DFT results

We ran r2SCAN+rVV10 on Ga2AmCl8 (P2/c) and found that its μ_Am is 6.60 Bohr magnetons.
We ran r2SCAN on cubic intermetallic Zr₃Ga (Pm3̄n) and found that its μ_Zr is 0.04 Bohr magnetons.
When tetragonal C₁₂H₃₆Br₂P₄Tc (I4̄2m) is calculated with r2SCAN+rVV10, the μ_Tc is 0.65 Bohr magnetons and the μ_Br is 0.03 Bohr magnetons.
When rhombohedral sodium titanium chloride (Na₆TiCl₈) (R3̄m) is calculated with r2SCAN+U, the μ_Ti is 1.59 Bohr magnetons.
We ran r2SCAN on cubic Ba₂ZnSbO₆ (Fm3̄m) and found that its μ_O is 0.16 Bohr magnetons.
When orthorhombic yttrium gold boride (Y₂AuB₂) (Cmmm) is calculated with r2SCAN, the μ_Y is 0.04 Bohr magnetons.
When Cu2AsS4 (I-42m) is calculated with r2SCAN, the μ_Cu is 0.14 Bohr magnetons and the μ_S is 0.06 Bohr magnetons.
When Li6ReO6 (P-1) is calculated with r2SCAN, the μ_Re is 0.42 Bohr magnetons.
When monoclinic C₆H₁₆Cu₂F₄N₂O₆P₂ (P2₁/c) is calculated with r2SCAN+rVV10, the μ_Cu is 0.73 Bohr magnetons.
We ran r2SCAN+U on orthorhombic Mn₂Fe₅Si₈O₂₄ (Pnnm) and found that its μ_Mn is -4.14 Bohr magnetons.
We ran r2SCAN on Ba3SrZn2 (P4/mmm) and found that its μ_Sr is 0.10 Bohr magnetons and its μ_Zn is 0.05 Bohr magnetons.
When monoclinic AgVP₂O₇ (P2₁/c) is calculated with r2SCAN+U, the μ_V is 1.55 Bohr magnetons.
When triclinic C₂₂H₁₂Br₄FeO₂S₁₆ (P1) is calculated with r2SCAN+rVV10, the μ_Fe is 3.75 Bohr magnetons.
We ran r2SCAN+U+rVV10 on rhombohedral silver manganese chloride (Ag₆MnCl₁₂) (R3̄) and found that its μ_Ag is -0.24 Bohr magnetons and its μ_Mn is 4.13 Bohr magnetons.
We ran r2SCAN+U on orthorhombic Rb₂KCrOF₅ (Fmm2) and found that its μ_Cr is 1.61 Bohr magnetons and its μ_O is -0.13 Bohr magnetons.
When monoclinic copper zinc fluoride (CuZn₂F₆) (P2₁/c) is calculated with r2SCAN, the μ_Cu is 0.77 Bohr magnetons.